| compound | functional | remark | n-type barrier height [eV] | p-type barrier height [eV] |
|---|---|---|---|---|
| tetragonal Ba2Nb5O9 (001)/orthorhombic Zn2SnO4 (010) [spinel (110)] stack | r2SCAN+rVV10 with HSE06 band edges | this method failed a lab check: a barrier's change between two metals on one substrate | 0.119 | 2.70 |